Calculated properties

Within r2SCAN+rVV10, a single Sb adatom on Pt(111) (remark: the program warned about an electronic state) is found to have a shortest adatom–Pt bond length at the saddle point of the hop with the lowest activation energy of 2.51 Å, a perpendicular height at the transition state for the most favourable hop, referenced to the clean surface's highest atom of 1.98 Å, a Bader charge at the saddle point of the lowest-barrier hop of 0.78 e and an adatom spin moment magnitude (Hirshfeld) at the lowest-barrier hopping saddle point of 0.00 Bohr magnetons.